[r2SCANh] SrLa2Ga2O7 (I4/mmm): calculated band gap = 4.43 eV
[r2SCAN+rVV10] orthorhombic HgTlF3 (Pnma): mass density = 9.26 g cm⁻³, formation energy ΔEcp relative to the most competing phases = 36 meV per atom, atomisation energy per atom = 2.90 eV per atom
[DFT (PBE)] CsCl-type InPd: mass density = 10.17 g cm⁻³, formation energy ΔEcp relative to the most competing phases = 13 meV per atom, atomisation energy per atom = 3.50 eV per atom, Fermi-level density of states = 0.40 per eV per atom
[r2SCAN meta-GGA] hexagonal ZrMgS2 (P63/mmc): B0 = 108 GPa
[r2SCAN+rVV10] Cs9Cr2P4H5 (C2/m): volume = 32.1 A^3/atom
[r2SCAN meta-GGA] LiNbO3-type zinc tin trioxide: G-modulus = 84 GPa, modulus of elasticity in tension = 221 GPa
[r2SCAN meta-GGA] triclinic RbYSeO3Cl2 (P-1): mass density = 3.19 g cm⁻³, formation energy ΔEcp relative to the most competing phases = -1 meV per atom, atomisation energy per atom = 4.54 eV per atom
[r2SCAN+rVV10] BaMnAsF (P4/nmm): calculated band gap = 1.27 eV
[a fit to the RPA's screening (on r2SCAN's bands)] vacancy-ordered double perovskite cesium hexabromotellurate(IV): screening wavenumber = 1.16 Å⁻¹
[r2SCAN+U] orthorhombic AlNiKF6 (Imma): largest atom-resolved magnetic moment = 1.75 μB, magnetization = 0.00 T, lowest energy among non-FM spin configurations, referenced to FM = -3 meV per magnetic atom
[r2SCAN+U] Ba2CrF6 (I4/mmm): ΔEf = -3.68 eV per atom
[HSE06 hybrid DFT] tetragonal AlZn2CuSe4 (I-42m): volume = 22.5 A^3/atom
[r2SCAN meta-GGA] monoclinic BeNa2B2O5 (C2/c): mass density = 2.53 g cm⁻³, formation energy ΔEcp relative to the most competing phases = -14 meV per atom, atomisation energy per atom = 5.81 eV per atom
[r2SCAN+U] monoclinic V2Li3O5 (C2/c): mass density = 3.98 g cm⁻³
[r2SCAN meta-GGA] triclinic Cs5(O2)2(OH)3·H2O (P1) (remark: the magnetic order is undecided): net magnetization = 0.11 Bohr magnetons per atom
[r2SCAN meta-GGA] tetragonal Mn2MgCa2As2O2 (I4/mmm): volume = 16.3 A^3/atom
[r2SCAN meta-GGA] K2C2O5 (P21): mass density = 2.41 g cm⁻³, formation energy ΔEcp relative to the most competing phases = -37 meV per atom, atomisation energy per atom = 5.23 eV per atom
[DFT (PBE)] Ca3AlN3 (C2/m): net magnetization = 0.00 Bohr magnetons per atom
[r2SCAN meta-GGA] orthorhombic Zr2EuCaO6 (Pmn21): ΔEf = -3.58 eV per atom
[r2SCAN meta-GGA] trigonal Co2Li8O7 (P-31m), nonmagnetic calculation: mass density = 3.20 g cm⁻³, atomisation energy per atom = 4.14 eV per atom
[r2SCAN meta-GGA] tetragonal Sn2Ni2Ca (P4/nmm): ΔEf = -0.40 eV per atom
[r2SCAN+rVV10] tetragonal SnLi4TeI4 (P4/nmm), nonmagnetic calculation: ΔEf = -1.12 eV per atom
[r2SCAN meta-GGA] tetragonal Pb4PdCs4 (I-4): volume = 52.4 A^3/atom
[r2SCAN+rVV10] pyroxene-type GaBiO3: B0 = 99 GPa